Calculated properties

solid Cu(hfac)2(C5H6N2) (C5H6N2 has SMILES Cc1ccncn1) (molecular crystal, space group I41/a, 8 formula units per primitive cell) was studied in rev-vdW-DF2, where its mean Cu-O bond length equals 2.074 Å, its mean Cu-N bond length equals 2.008 Å, its shortest intermolecular O-H contact equals 2.38 Å, its shortest intermolecular H-H contact equals 2.15 Å, its shortest intermolecular F-C contact equals 2.98 Å and its shortest intermolecular Cu-N contact equals 2.51 Å.